Computed values

With PET-MAD-S 1.6 (machine-learned potential), we obtain for RbLiGeF<sub>6</sub> (space group P312, No. 149) a lowest optical phonon frequency at Γ (imaginary shown as negative) of 68.08 cm-1.

Calculations on wurtzite CdO (space group P6<sub>3</sub>mc, No. 186) (+2% strain along the [1-100] axis, no transverse cell relaxation) with SOGGA yield a lowest optical phonon frequency at Γ (imaginary shown as negative) of 56.49 cm-1.

With r2SCAN+SOC, we obtain for ZrNiGeSi (space group Pmn2<sub>1</sub>, No. 31) a density of states N(E) averaged over approximately E<sub>F</sub> ± 0.2 eV of 0.257 states/eV per atom.

Calculations on LuSc<sub>3</sub>C<sub>2</sub>F<sub>4</sub> (space group Cm, No. 8) with HSE06+D3(BJ) yield a theoretical E<sub>gap</sub> of 1.79 eV.

Calculations on Y3AlIn2O9 (space group Cc) with r2SCAN meta-GGA yield a max. Γ phonon freq. (computed cell) of 686.8 cm-1 and a mixing energy relative to YInO<sub>3</sub> and YAlO<sub>3</sub> in the P63cm structure of -7.597 meV/atom.

With r2SCAN meta-GGA, we obtain for AuIn4AlSe8 (space group P-42m) a formation enthalpy of -0.66 eV/atom.

With r2SCAN meta-GGA, we obtain for Zn<sub>4</sub>S<sub>3</sub>Te (space group R3m, No. 160) (-4.5% [0001] uniaxial strain) (remark: without LO-TO splitting) a highest-frequency Γ mode without LO–TO splitting of 352 cm-1.

Calculations on Na<sub>2</sub>CdGeSe<sub>3</sub>S (space group Cm, No. 8) with r2SCAN meta-GGA yield a formation enthalpy of -0.87 eV/atom.

With HLE17, we obtain for fluorite-type CoSi<sub>2</sub> (+2.25% shear deformation between [110] and [001]) a density of states N(E) averaged over approximately E<sub>F</sub> ± 0.2 eV of 0.342 states/eV per atom and a Fermi velocity averaged over the Fermi surface of 7.636 10⁵ m/s.

With DFT (PBEsol), we obtain for La<sub>3</sub>O<sub>4</sub>I (space group P4/mmm, No. 123) a formation enthalpy of -3.27 eV/atom.

With SevenNet-l3i5 (machine-learned potential), we obtain for BaSnTeO<sub>6</sub> (space group P-6c2, No. 188) a formation enthalpy of -1.79 eV/atom.

With DFT-LDA, we obtain for LaScAs (space group P4/nmm, No. 129) a density of states N(E) averaged over approximately E<sub>F</sub> ± 0.2 eV of 1.263 states/eV per atom.

Calculations on MoFe<sub>2</sub>AlN (space group P4/mmm, No. 123) with DFT (PBEsol) yield a K<sub>0</sub> of 218 GPa.

Calculations on BaCuInSn2 (space group Imm2) with r2SCAN meta-GGA yield a V/N of 26.7 Å³ per atom.

Calculations on Zr<sub>2</sub>S (space group P6<sub>3</sub>/mmc, No. 194) (+1.5% [0001] uniaxial strain) with GFN1-xTB (tight binding) yield a theoretical E<sub>gap</sub> of 0.00 eV.

With SCAN+rVV10, we obtain for Mg<sub>4</sub>ZnS<sub>5</sub> (space group I-4m2, No. 119) a formation enthalpy of -1.54 eV/atom.

Calculations on TaW<sub>2</sub>C<sub>2</sub> (space group Immm, No. 71) with HSE06 hybrid DFT yield a lowest optical phonon frequency at Γ (imaginary shown as negative) of 120.2 cm-1.

Calculations on Sc<sub>3</sub>InS<sub>6</sub> (space group R3, No. 146) with HSE06 hybrid DFT yield a theoretical minimum direct band gap of 2.868 eV and a directionally averaged hole effective mass (harmonic mean) of 0.507 m_0.

With r2SCAN meta-GGA, we obtain for SnSi<sub>2</sub>C<sub>3</sub> (space group Imm2, No. 44) a max. Γ phonon freq. (computed cell) of 833.0 cm-1 and a mixing energy relative to SiC and SnC in the F-43m structure of 57.81 meV/atom.

Calculations on NaNb<sub>3</sub>O<sub>8</sub> (space group C2/c, No. 15) with DFT (PBEsol) yield a max. Γ phonon freq. (computed cell) of 882.6 cm-1.

Calculations on CdPtSn<sub>2</sub>O<sub>6</sub> (space group Cmmm, No. 65) (+1.5% [001] uniaxial strain) with r2SCAN meta-GGA (remark: without LO-TO splitting) yield a highest-frequency Γ mode without LO–TO splitting of 724 cm-1.

Calculations on Na<sub>2</sub>AsH (space group I4mm, No. 107) with r2SCAN meta-GGA yield a V/N of 21.5 Å³ per atom.

Calculations on Mg<sub>2</sub>Zn<sub>4</sub>S<sub>2</sub>TeSe<sub>3</sub> (space group C2, No. 5) with DFT (PBEsol) yield a lowest optical phonon frequency at Γ (imaginary shown as negative) of 57.52 cm-1, an average ε<sub>∞</sub> of 6.377 and a mean long-wavelength refractive index of 2.525.

With r2SCAN meta-GGA, we obtain for Ca<sub>2</sub>SrSn<sub>2</sub>O<sub>7</sub> (space group I4/mmm, No. 139) a lowest optical phonon frequency at Γ (imaginary shown as negative) of -76.89 cm-1, an average ε<sub>∞</sub> of 3.701, a mean long-wavelength refractive index of 1.924 and an optical anisotropy Δn (n<sub>e</sub> − n<sub>o</sub>) of 0.022.